zinc-blende SiGe was studied in GGA-PBEsol, where its energy relative to the Cm phase equals -1.22 meV atom⁻¹.

moissanite-6H (SiC) was studied in PET-MAD-S 1.6 (machine-learned potential), where its energy relative to the Cm phase equals -671.3 meV atom⁻¹.

Within GFN1-xTB (tight binding), SiSn (space group P63mc, hexagonal) is found to have an energy relative to the Cm phase of 490.6 meV atom⁻¹.